| crystal | symmetry | system | method | remark | result |
|---|---|---|---|---|---|
| trigonal ordered In₀.₅Ga₀.₅Se | P3̄m1 | two-dimensional (2D) nanosheet, number of layers: 3 | HSE06@PBE | - | theoretical Eg^dir 1.510 eV |
| hexagonal indium gallium oxide InGaO₃ | P6₃/mmc | cadmium substituting for gallium (CdGa), substituted fraction x = 1/6 | vdW-DF-C09 | - | net magnetic moment of the simulation cell (spin only) 0.997 μ_B; maximum local spin moment 0.146 μ_B |
| WC-type NbN | - | (112̄0) surface, thickness t = 10.3 Å | DFT-PBEsol | - | average nearest-neighbor distance ⟨dNN⟩ 2.152 Å; distance between the top and bottom atomic planes of the slab 8.614 Å; separation of the closest pair of atoms 2.045 Å |
| orthorhombic ordered CdSe₀.₅Te₀.₅ | Pmn2₁ | (1 0 0) surface, thickness t = 8.9 Å | PBEsol+D3(BJ) | - | surface energy σ 0.47 J/m2 |
| NaTl-type LiZn | Fd-3m | (111) surface, 17.8 Å film | WC | doubtful: the k-mesh, or the interpolation on it, may be too coarse | density of electronic states g(E) within roughly 0.2 eV on either side of the Fermi level 0.353 states/eV per atom |
| SrCu4As2 | R-3m | (10-10) surface, 4.9 Å film | DFT (LDA) | - | WF 4.03 eV |
| A15 V₃Ge | - | - | r2SCAN+D3(BJ)-ATM | - | density of electronic states g(E) within roughly 0.4 eV on either side of the Fermi level 1.188 states/eV per atom |
| tetragonal ordered Sn₀.₅Ge₀.₅PbSe₂ | P4/mmm | - | MACE-MPA-0 (machine-learned potential) | - | ΔHf -0.41 eV per atom |
| cubic Ag | Fm3̄m | (0 0 1) surface, thickness t = 6.1 Å | SCC-DFTB (tight binding) | - | density of electronic states g(E) within roughly 0.2 eV on either side of the Fermi level 0.376 states/eV per atom |
| TiMoCS | P-6m2 | - | DFT-PBE | without LO-TO splitting | highest optical phonon frequency at Γ 649 1/cm |
| trigonal In₄Al₄AsN₇ | P3m1 | - | PET-OMat-S (machine-learned potential) | - | ΔHf -0.45 eV per atom |
| trigonal scandium yttrium aluminum nitride ScYAlN₃ | P3m1 | (112̄0) surface, thickness t = 4.7 Å | DFT-PBEsol | - | IP 3.45 eV |
| monoclinic Ga₂PN | C2/m | - | PET-OMAD-S (machine-learned potential) | - | V/N 15.5 Å³/atom |
| orthorhombic ordered PtGe₀.₅Si₀.₅ | Pmc2₁ | (0 1 0) surface, thickness t = 18.3 Å | DFT-PBE | - | average nearest-neighbor distance ⟨dNN⟩ 2.430 Å; distance between the top and bottom atomic planes of the slab 16.82 Å; separation of the closest pair of atoms 2.342 Å |
| In2AlAs2Sb | Imm2 | (010) surface, 8.6 Å film | DFT-PBEsol | - | theoretical Eg 0.66 eV |
| orthorhombic Y₂BiSbO₇ | Imma | - | PW91 | - | V/N 14.4 Å³/atom |
| monoclinic Mg₂CdZnSO₃ | Pm | - | DFT-r2SCAN | - | electron effective mass 0.27 m0 |
| trigonal hafnium telluride HfTe₂ | P3̄m1 | neutral hafnium-site vacancy (VHf), cell size N_atoms = 27 | PBE+D3(BJ) | - | average outward breathing displacement of the defect's nearest neighbours -0.013 Å; max. displacement of host atoms 0.030 Å |
| C54 TiSi₂ | Fddd | neutral titanium-on-silicon antisite defect (TiSi), cell size N_atoms = 36 | DFT-PBEsol | - | average outward breathing displacement of the defect's nearest neighbours 0.029 Å; max. displacement of host atoms 0.136 Å |
| tetragonal tantalum silicide Ta₂Si | I4/mcm | (1 0 1) surface, thickness t = 9.8 Å | RPBE | - | WF 3.86 eV |
| LuSc3Ga2Al2O12 | R3 | - | DFT-r2SCAN | - | orientationally averaged effective hole mass (harmonic average) 3.204 m0 |
| gallium nitride GaN | - | slab model of the (101̄0) surface, thickness ~11 Å, Sc replacing the outermost Ga atoms | DFT-PBEsol | - | theoretical Eg 1.39 eV |
| tetragonal ordered Mg₂Si₀.₅Ge₀.₅ | P4/mmm | - | DFT (LDA) | - | V/N 20.6 Å³/atom |
| trigonal gallium aluminum arsenide GaAl₂As₃ | P3m1 | (112̄0) surface, thickness t = 4.0 Å | PBE0@PBE | - | theoretical Eg^dir 3.368 eV |